Calculated properties

At the PET-OMat-S (machine-learned potential) level, L12 PtNi3 (space group Pm-3m) (on the lattice of PtCu3) shows a Hill-averaged shear modulus G_H of 68.47 GPa, a VRH Young's modulus of 177.9 GPa, a c11 of 213.5 GPa, a c12 of 114.7 GPa, a c44 of 85.26 GPa and a Poisson's ratio from the Hill-averaged bulk and shear moduli of 0.299.

At the PET-MAD-S 1.6 (machine-learned potential) level, CdSnSeTe (space group Pmm2, #25) shows a Hill-averaged shear modulus G_H of 15.99 GPa, a VRH Young's modulus of 40.60 GPa, a Poisson's ratio from the Hill-averaged bulk and shear moduli of 0.269, a longitudinal acoustic velocity (polycrystalline average) of 2.874 km s⁻¹, a transverse sound velocity v_t of the polycrystalline aggregate of 1.615 km s⁻¹ and a θ_D from elastic constants of 172.9 K.

In the lab, Na (Im-3m) shows a shear modulus of 2.53 GPa. In the lab, Na (bcc, Im-3m) shows a Young's modulus of 6.8 GPa (298 K). At the PET-OMat-S (machine-learned potential) level, Na (space group I4/mmm, #139) shows a Hill-averaged shear modulus G_H of 2.62 GPa, a VRH Young's modulus of 7.08 GPa, a c11 of 8.87 GPa, a c12 of 7.48 GPa, a c13 of 7.42 GPa and a c33 of 9.10 GPa.

According to DFT-r2SCAN, GeSi7 (space group Pm, #6) has a Hill-averaged shear modulus G_H of 66.71 GPa, a VRH Young's modulus of 161.8 GPa, a Poisson's ratio from the Hill-averaged bulk and shear moduli of 0.213, an estimated Vickers hardness (empirical correlation) of 10.07 GPa and a longitudinal acoustic velocity (polycrystalline average) of 8.175 km s⁻¹.

According to GFN1-xTB (tight binding), wurtzite SiGe has a Hill-averaged shear modulus G_H of 37.79 GPa, a VRH Young's modulus of 97.17 GPa, a c11 of 132.4 GPa, a c12 of 52.78 GPa and a c13 of 39.90 GPa.

According to MACE-MPA-0 (machine-learned potential), LiGaO2 (space group P41212) has a Hill-averaged shear modulus G_H of 42.76 GPa, a VRH Young's modulus of 109.9 GPa, a c11 of 122.6 GPa, a c12 of 60.63 GPa, a c13 of 62.42 GPa and a c33 of 154.1 GPa.

At the DFT-PBE level, ZnMgSe2 (space group P4/mmm, #123) shows a Hill-averaged shear modulus G_H of 36.28 GPa, a VRH Young's modulus of 91.68 GPa, a c11 of 113.1 GPa, a c12 of 38.08 GPa, a c13 of 42.16 GPa and a c33 of 110.7 GPa.

According to MACE-MPA-0 (machine-learned potential), Al3InZn2O8 (space group Cm, #8) has a Hill-averaged shear modulus G_H of 70.88 GPa and a VRH Young's modulus of 187.6 GPa.

According to PET-MAD-S 1.6 (machine-learned potential), CsSbSe2 (space group P2/c) has a Hill-averaged shear modulus G_H of 3.99 GPa, a VRH Young's modulus of 10.75 GPa, a Poisson's ratio from the Hill-averaged bulk and shear moduli of 0.347, a longitudinal acoustic velocity (polycrystalline average) of 1.996 km s⁻¹, a transverse sound velocity v_t of the polycrystalline aggregate of 0.965 km s⁻¹ and a θ_D from elastic constants of 94.44 K.

According to EAM (force field), CsCl-type AuTi has a Hill-averaged shear modulus G_H of 19.27 GPa, a VRH Young's modulus of 55.12 GPa, a c11 of 133.6 GPa, a c12 of 131.1 GPa and a c44 of 58.52 GPa.

According to PBE+D3(BJ), Ti2N2ClBr (space group Pmm2) has a Hill-averaged shear modulus G_H of 34.76 GPa, a VRH Young's modulus of 83.73 GPa and a Poisson's ratio from the Hill-averaged bulk and shear moduli of 0.204.

At the DFT-PBEsol level, LiO3Cl (space group Pnma) shows a Hill-averaged shear modulus G_H of 10.24 GPa, a VRH Young's modulus of 26.02 GPa, a Poisson's ratio from the Hill-averaged bulk and shear moduli of 0.271, a longitudinal acoustic velocity (polycrystalline average) of 3.596 km s⁻¹ and a transverse sound velocity v_t of the polycrystalline aggregate of 2.016 km s⁻¹.

At the GFN1-xTB (tight binding) level, Ge7Si3 (space group R3m, #160) shows a Hill-averaged shear modulus G_H of 37.25 GPa, a VRH Young's modulus of 95.55 GPa, a c11 of 128.0 GPa, a c12 of 48.91 GPa, a c13 of 43.28 GPa and a c33 of 132.5 GPa.

At the MACE-MPA-0 (machine-learned potential) level, AgNi3 (space group Cmmm, #65) shows a Hill-averaged shear modulus G_H of 67.24 GPa, a VRH Young's modulus of 176.9 GPa, a Poisson's ratio from the Hill-averaged bulk and shear moduli of 0.316, a longitudinal acoustic velocity (polycrystalline average) of 5.172 km s⁻¹, a transverse sound velocity v_t of the polycrystalline aggregate of 2.685 km s⁻¹ and a θ_D from elastic constants of 384.1 K.

At the PET-MAD-S 1.6 (machine-learned potential) level, SrLi4CTe (space group R3m) shows a Hill-averaged shear modulus G_H of 20.71 GPa, a VRH Young's modulus of 51.25 GPa, a c11 of 70.37 GPa, a c12 of 28.56 GPa, a c13 of 4.82 GPa and a c33 of 77.06 GPa.

According to MACE-MPA-0 (machine-learned potential), Al3PAsSb (space group Imm2) has a Hill-averaged shear modulus G_H of 33.51 GPa, a VRH Young's modulus of 87.29 GPa, a Poisson's ratio from the Hill-averaged bulk and shear moduli of 0.302, an estimated Vickers hardness (empirical correlation) of 5.061 GPa, a longitudinal acoustic velocity (polycrystalline average) of 5.791 km s⁻¹ and a transverse sound velocity v_t of the polycrystalline aggregate of 3.083 km s⁻¹.